titanium chromium phosphide (TiCrP₈) in C2, no. 5 was studied in HSE06 (remark: doubtful: it includes the strain energy of another functional's geometry), where its E_form equals -0.35 eV atom⁻¹.
In₃PAs₂ in Pm, no. 6 (ordered Pm structure with 44% unlike-atom pairs) was studied in r2SCAN, where its orientationally averaged effective hole mass (harmonic average) equals 0.079 m₀.
the Mn-Pt-Zn compound MnPt₆Zn in P4/mmm, no. 123 was studied in r2SCAN, where its net spin moment equals 0.54 μB/atom.
Within SevenNet-0 (machine-learned potential), BaBiPO6 in P312 (remark: without LO-TO splitting) is found to have a highest-frequency Γ mode without LO–TO splitting of 671 cm⁻¹.
Within PBEsol+DMFT, Cr6N in P-31m is found to have a long-time d-shell moment in the paramagnet (maximum over sites) of 0.355 μ_B, a maximum instantaneous local moment of a d shell of 2.070 μ_B and a QP mass enhancement of 1.451.
yttrium nickel boride (YNi₃B₂) in P6/mmm, no. 191 was studied in HSE06, where its N(E) within ~0.2 eV of E_F equals 0.297 states/eV per atom.
the Ni-Au-In compound NiAuIn in Imma, no. 74 (uniaxial strain ε = +0.8% along [010]) was studied in PBEsol, where its N(E) within ~0.2 eV of E_F equals 0.465 states/eV per atom, its strain energy E_s equals 0.195 meV/atom and its uniaxial stress (+ tensile, − compressive) equals 0.562 GPa.
Within rev-vdW-DF2, HfNbCS in P-3m1 is found to have a N(E) within ~0.4 eV of E_F of 0.335 states/eV per atom.
Within LAK, Rb2SnBr2I2 in I4/mmm is found to have an effective mass of electrons of 0.23 m₀.
Ti₄InSiC₂ in P6̄m2, no. 187 was studied in PBEsol (remark: without LO-TO splitting), where its highest-frequency Γ mode without LO–TO splitting equals 648 cm⁻¹.
Measurements on CdTe (F-43m) find a band gap of 1.45 eV (298 K). Within AM05, B1 cadmium(II) telluride is found to have a calculated band gap of 0.00 eV.
the La-Zr compound LaZr in Pm3̄m, no. 221 was studied in RPA@r2SCAN, where its E_form equals 0.31 eV atom⁻¹.